the reaction Si2H6* → 2 SiH3* on Ni/Si-terminated NiSi(111) precovered with 1.3 iPr-amd per nm² (1.54 nm² cell, iPr-amd: N,N'-diisopropylacetamidinate) was studied in harmonic transition-state theory on optB88-vdW//rev-vdW-DF2 (remark: the same calculation in rev-vdW-DF2 missed its lab check on clean surfaces' barriers), where its log10 of the backward rate constant in site⁻¹ s⁻¹ at 300 °C and unit coverages equals -5.0. the dissociation step *Co(CH2CHCH2)(CO)3 → *Co(CH2CHCH2)(CO)2 + *CO on the (110) facet of CoSi2 terminated by both Co and Si was studied in harmonic transition-state theory on rev-vdW-DF2 (remark: this method missed its lab check on barriers; DFT didn't follow the whole path), where its log10 of the backward rate constant in site⁻¹ s⁻¹ at 300 °C and unit coverages equals -11.3 and its log10 of the reactive uptake coefficient per gas-surface collision at T = 300 °C equals -2.3. the reaction CH3CH(CH3)O* → CH3CHCH3* + O* on Si/Ti-terminated Ti5Si3(0001) was studied in harmonic transition-state theory on RPBE//rev-vdW-DF2 (remark: the program warned about an electronic state; an adsorbed atom has sunk below the surface), where its log10 of the backward rate constant in site⁻¹ s⁻¹ at 300 °C and unit coverages equals -5.3. Within harmonic transition-state theory on r²SCAN+rVV10//rev-vdW-DF2, the reaction Si3H8* → SiH3SiH2* + SiH3* on Si-terminated C54-TiSi2(111) precovered with 4.4 CH3CH(CH3)O per nm² (1.36 nm² cell) (remark: the same calculation in rev-vdW-DF2 missed its lab check on clean surfaces' barriers; the surface itself rearranges; the layer rearranges into a higher form than its reference, and a lower one may exist; an adsorbed state may be short-lived; the layer has a lower arrangement that the search missed; the saddle has no imaginary mode on a rigid slab; counts from the reactant's rearranged layer; the top may be too high, as its layer is in a higher form than the reactant's; the search may have missed a lower arrangement of the layer) is found to have a log10 of the backward rate constant in site⁻¹ s⁻¹ at 300 °C and unit coverages of 3.1.